formula  symmetry  system  method  remark  result
Zr8Sn  -  (110) film, about 14 Å thick ({100} on the underlying cubic axes), with Sc for the outermost Zr  DFT (PBEsol)  -  average nearest-neighbor distance ⟨d$_{NN}$⟩ 3.049 Å; vertical distance between the top and bottom atoms 11.25 Å; separation between a replacement atom and the closest atom in the rest of the thin film 3.008 Å
SnPtO4  I41md  -  DFT (PBEsol)  -  calculated direct band gap 0.778 eV
Ag2TeI4  I4/m  (100) surface, 12.0 Å film  WC  -  conduction band minimum below the vacuum level 5.11 eV
SrSiO3  Pna21  -  HSE12s  -  calculated bandgap 6.32 eV
BiMnNa  P4/nmm, no. 129  neutral Bi vacancy (VBi), supercell of 24 atoms  DFT (PBEsol)  doubtful: the moment doesn't fit the electron count, so bands are partly filled on this k-mesh  total spin magnetic moment of the cell 0.556 μ_B; largest on-site spin moment 3.866 μ_B
Ga$_2$SeTe$_3$Zn  P1, no. 1  -  DFT (PBEsol)  -  crystal density 5.625 g/cm³; average nearest-neighbor distance ⟨d$_{NN}$⟩ 2.528 Å; cell length a 5.836 Å; cell parameter along the b axis 5.849 Å; length of lattice vector c 7.057 Å; mean separation ⟨d⟩ between gallium and its 4 closest neighbors 2.584 Å
IrF4  Fdd2  (100) surface, 9.4 Å film  r2SCAN meta-GGA  -  surface energy γ 0.65 J/m²
Se$_6$TeTi$_2$  -  Sb incorporated on the Te sublattice (SbTe) in a sheet, 1 out of 5  r2SCAN meta-GGA  -  cell length a 3.685 Å; cell parameter along the b axis 19.50 Å; vertical distance between the top and bottom atoms 3.145 Å; average distance from the dopant site to its 6 nearest neighbors 2.746 Å; areal strain based on area per atom -0.379 %
Cd$_6$SSe$_2$Te$_3$  P$\bar{4}$m2, no. 115  neutral Cd vacancy (VCd) (site 1 of 3), supercell of 24 atoms  DD-r2SCANH  doubtful: the cell, or its vacuum, may be too small for this result  calculated largest energy gap near the Fermi level 1.973 eV; calculated E$_{gap}$ (HOMO-LUMO) 1.973 eV
Na2CN2  C2/m  (010) surface, 14.8 Å film  HISS  -  calculated bandgap 4.43 eV
Se$_4$WZn  Pnc2, no. 30  -  AM05  doubtful: it includes the strain energy of another functional's geometry  formation energy per atom -0.15 eV/atom
Bi$_2$CoHf$_4$  I4/mcm, no. 140  -  PET-OMat-S (machine-learned potential)  -  formation energy per atom -0.28 eV/atom
CuLa$_2$Mg$_4$Pt  Amm2, no. 38  Zn incorporated on the Cu sublattice (ZnCu), 1 out of 4  HSE06 hybrid DFT  -  density of states within about 0.4 eV of the Fermi energy 0.480 states/eV per atom
SrMgAg  P4/nmm  (100) surface, 4.5 Å film  r2SCAN+SOC  doubtful  electron work function 2.49 eV
FeIr$_3$Zn$_2$  Cmmm, no. 65  (010) facet, slab thickness = 12.7 Å  HSE06 hybrid DFT  doubtful: it includes the strain energy of another functional's geometry  surface energy γ 2.45 J/m²
MnFeAs  P-62m  (10-10) surface, 5.4 Å film  HSE06 hybrid DFT  doubtful: it includes the strain energy of another functional's geometry  surface energy γ 0.67 J/m²
L21 AlCo$_2$Ti  -  W incorporated on the Ti sublattice (WTi), 25% W substitution  LDA (VWN)  -  density of states within about 0.4 eV of the Fermi energy 0.715 states/eV per atom; spin polarisation of the electronic states near the Fermi level 17.80 %; total spin magnetic moment of the cell 5.357 μ_B; largest on-site spin moment 0.694 μ_B
V5Mo3  P4/mmm  (110) surface, 10.7 Å film  r2SCAN meta-GGA  -  calculated bandgap 0.00 eV
Ge$_2$Ta  P3$_2$12, no. 153  -  vdW-DF3-opt2  -  density of states within about 0.4 eV of the Fermi energy 0.322 states/eV per atom
HfTa3V8  P3m1  -  HSE12s  -  density of states within about 0.4 eV of the Fermi energy 1.062 states/eV per atom
AlFS  P3m1, no. 156  -  rVV10  -  V/N 19.2 Å³ per atom
AsGa$_3$NSb  Cm, no. 8  (010) facet, slab thickness = 7.6 Å  r2SCAN+SOC  doubtful: it includes the strain energy of another functional's geometry  surface energy γ 0.41 J/m²
Pd$_3$Pt$_2$Zn$_2$  C2/m, no. 12  (100) facet, slab thickness = 4.4 Å  mBEEF  -  calculated bandgap 0.00 eV
Sn$_2$Ta  Fddd, no. 70  (010) facet, slab thickness = 9.8 Å  MGGAC  -  density of states within about 0.2 eV of the Fermi energy 0.552 states/eV per atom
Ti13Mo13Si2C24  R3  close pair  r2SCAN meta-GGA  doubtful: the reference from which the result counts may be unsound  E$_{int}$ of the pair (< 0 for attraction) -3.336 eV
MgZn2HgSTe3  Pm  -  PBEsol+D3(BJ)  doubtful: it includes the strain energy of another functional's geometry  formation energy per atom -0.44 eV/atom
AgBaMg  I4/mmm, no. 139  (100) facet, slab thickness = 11.8 Å  PBEsol+D3(BJ)  -  electron work function 2.91 eV
Ga$_4$Mn$_2$Y  I4/mmm, no. 139  (101) facet, slab thickness = 8.0 Å  DFT (PBEsol)  -  magnetization M 0.72 μB per atom
RuIrCu3Al5  Cm  -  optPBE-vdW  -  density of states within about 0.4 eV of the Fermi energy 0.332 states/eV per atom
Cu$_5$In  Cmmm, no. 65  (100) facet, slab thickness = 7.6 Å  vdW-DF-C09  doubtful  density of states within about 0.2 eV of the Fermi energy 0.341 states/eV per atom
AlAsB$_2$P$_2$  C2, no. 5  (100) facet, slab thickness = 15.4 Å  HSE06 hybrid DFT  -  calculated direct band gap 1.134 eV
alpha-OsP$_4$  P2$_1$/c, no. 14  (010) facet, slab thickness = 18.7 Å  DFT (PBEsol)  -  surface energy γ 1.71 J/m²